monoclinic Al4Cu6NiCo (C2/m, no. 12) by PET-OMat-S (machine-learned potential) → bulk modulus B 126 GPa
tetragonal Hf3Si2 (100) surface (P4/mbm, no. 127), 14.0 Å thin film by SevenNet-0 (machine-learned potential) → E_surf 2.36 J m-2
orthorhombic In4IrCa (001) surface (Pmma, no. 51), 14.9 Å thin film by HSEsol → work function Φ 3.55 eV
hexagonal YFrO2 (11-20) surface (P63/mmc, no. 194), 7.1 Å thin film by r²SCAN+D3(BJ) → computed lowest direct bandgap 2.309 eV
rhombohedral CsICl6 (R-3m, no. 166) by PBEsol → hole effective mass (harmonic mean over directions) 0.874 m₀, Voigt–Reuss–Hill shear modulus 3.24 GPa, Young's modulus (Voigt–Reuss–Hill average) 8.51 GPa, elastic stiffness coefficient c11 10.63 GPa, elastic stiffness coefficient c12 4.78 GPa
cubic Al2Hf6N (111) surface (Fm-3m, no. 225), 5.0 Å thin film by r²SCAN+SOC (remark: doubtful: it includes the strain energy of another functional's geometry) → E_surf 1.94 J m-2
orthorhombic Sn2InBr5 (Fmmm, no. 69) by WC → computed largest energy gap near the Fermi level 2.165 eV, computed HOMO-LUMO gap 2.165 eV
trigonal GeBiTe3 (P-31m, no. 162) by r²SCAN+D3(BJ)-ATM → atomic volume 34.4 Å3/atom
monoclinic InPt2Sr2 (100) surface (C2/c, no. 15), 14.9 Å thin film by AM05 → average DOS within approximately ±0.2 eV of the Fermi level 0.498 states/eV per atom
Mn2Ge (I4/mmm) by r2SCAN → average DOS within approximately ±0.4 eV of the Fermi level 0.697 states/eV per atom, spin polarization near EF 5.24 %, maximum spin magnetic moment on a single atom 3.039 Bohr magnetons
rhombohedral TaS2 (R-3m, no. 166), Br incorporated on the S sublattice (site 2 of 2), on 1 of 16 sublattice sites by r²SCAN+D3(BJ) → cell length a 3.394 Å, cell length c 36.09 Å, average distance from the dopant site to its 3 nearest neighbors 2.740 Å, relative change in volume per atom 2.036 %
orthorhombic AlW2Ge3 (Amm2, no. 38) by HSE06 (remark: doubtful: it includes the strain energy of another functional's geometry) → ΔHf -0.02 eV per atom
monoclinic ZnHg4Cd2Te7 (Cm, no. 8), Sb incorporated on the Te sublattice (site 4 of 7), on 1 of 21 sublattice sites by HSE06 → computed largest energy gap near the Fermi level 0.387 eV, computed HOMO-LUMO gap 0.000 eV
cubic CoRuHfSc (F-43m, no. 216), Rh incorporated on the Co sublattice, on 1 of 8 sublattice sites by HSE06 → spin polarization near EF 7.91 %, maximum spin magnetic moment on a single atom 1.628 Bohr magnetons
monoclinic Pd8PtAs2 (110) surface (C2/m, no. 12), 11.5 Å thin film by MACE-MPA-0 (machine-learned potential) → E_surf 1.25 J m-2
monoclinic ordered In0.25Al0.75P0.5As0.5 (010) surface (Cm, no. 8), 6.0 Å thin film by HSE06 → EA 4.75 eV
monoclinic ordered Hf0.5Ti0.5WSi2 (Pm, no. 6), Ga incorporated on the Si sublattice (site 1 of 4), on 1 of 16 sublattice sites by LDA → average DOS within approximately ±0.4 eV of the Fermi level 0.513 states/eV per atom
tetragonal CuRbFCl2 (100) surface (I4/mcm, no. 140), 3.6 Å thin film by PBEsol+DMFT → maximum dynamically screened moment of a d shell in the paramagnetic state 0.877 Bohr magnetons, max. d-shell μ_inst 0.946 Bohr magnetons
hexagonal TaVGe (P-62m, no. 189) by r2SCAN → ΔHf -0.43 eV per atom
CrCo3 (P63/mmc), (0001) surface, 7.8 Å film by PBEsol (remark: doubtful) → total magnetic moment per atom 0.33 μB per atom
GaZnCuIr, slab model of the (100) surface, ~10 Å thick, outermost Cu replaced by Ag by r2SCAN → work function Φ 4.51 eV
L10 AlMn, Ta incorporated on the Mn sublattice, on 1 of 16 sublattice sites by PBEsol (remark: doubtful) → total magnetic moment per cell 34.39 Bohr magnetons
tetragonal Al4CuPd2 (P4/mmm, no. 123), Sn incorporated on the Al sublattice, on 1 of 16 sublattice sites by r2SCAN → cell length a 4.235 Å, cell length c 6.003 Å, average distance from the dopant site to its 12 nearest neighbors 2.875 Å, relative change in volume per atom 1.837 %
rhombohedral NbV3Ta3 (R-3, no. 148) by HSE06 (remark: doubtful: it relaxed to a cell whose proportions differ from the given one's by over 8%) → atomic volume 16.0 Å3/atom
YGaN2 (P3m1), (11-20) surface, 5.3 Å film by PBEsol → E_surf 1.06 J m-2
monoclinic Ni6Co3Fe2Mn (P2/m, no. 10), Mo incorporated on the Fe sublattice, on 1 of 4 sublattice sites by MACE-MPA-0 (machine-learned potential) → ΔE_sub 0.32 eV
trigonal Hg2Cd4SeTe5 (P3m1, no. 156), neutral antisite Te on the Hg sublattice (next to 1 Se and 3 Te), 36-atom cell, μi = μi(pure element) by PET-MAD-S 1.6 (machine-learned potential) → defect formation enthalpy ΔHf 1.75 eV
rhombohedral PbBa2B6O12 (R-3, no. 148), Sr incorporated on the Ba sublattice, on 1 of 4 sublattice sites by HISS → computed largest energy gap near the Fermi level 5.880 eV, computed HOMO-LUMO gap 5.880 eV
In8ZnAg3, slab model of the (111) surface, ca. 11 Å thick by SG4 (remark: doubtful) → average DOS within approximately ±0.2 eV of the Fermi level 0.433 states/eV per atom
trigonal Ga2CdSiO6 (P-3m1, no. 164), neutral antisite Cd on the Ga sublattice, 40-atom cell, μi = μi(pure element) by r²SCAN-L (remark: doubtful: it includes the strain energy of another functional's geometry) → defect formation enthalpy ΔHf 3.89 eV
Ta7Mo (R-3m), (11-20) surface, 11.5 Å film by r2SCAN → computed bandgap energy 0.00 eV
rhombohedral AlLuB2O6 (R-3, no. 148), Cl incorporated on the O sublattice, on 1 of 24 sublattice sites by PBE0-1/3 (remark: doubtful) → computed largest energy gap near the Fermi level 4.189 eV